First-principles data

## CdInPSe (R3m), Cd vacancy, in the growth that favours it most
r2SCAN+rVV10 with HSE06 band edges results
remark: further charges may be stable
formation energy with Fermi level in mid gap: 1.98 eV

## 2H delafossite silver cobaltite, native Ag interstitial (Ag_i), Δμ at the growth limit of lowest defect ΔHf
r2SCAN with HSE06 band edges results
formation energy with Fermi level in mid gap: 4.93 eV